solid Al(C6H15N)Br3 (SMILES of C6H15N: CCN(CC)CC), molecular crystal, space group Pna21, 4 formula units per primitive cell, an ordered model of a disordered crystal; rev-vdW-DF2; average length of the Al–Br bonds 2.314 angstrom; average length of the Al–N bonds 2.011 angstrom; closest approach of bromine and hydrogen atoms in different molecules 2.83 angstrom; closest approach of carbon and hydrogen atoms in different molecules 2.88 angstrom; shortest intermolecular carbon–carbon contact distance 3.57 angstrom; closest approach of aluminum and carbon atoms in different molecules 4.36 angstrom